Task: estimate the DFT (r2SCAN) result for Ag₂AlSn (space group P4/mmm, #123).
Answer: silver electric field gradient (Vzz) 2.68 ×10²¹ V/m², (Vxx − Vyy)/Vzz at the Ag site 0.00, aluminum electric field gradient (Vzz) -0.78 ×10²¹ V/m², (Vxx − Vyy)/Vzz at the Al site 0.00, magnitude of CQ(Al) 2.77 MHz and frequency of the uppermost Al NQR line 0.831 MHz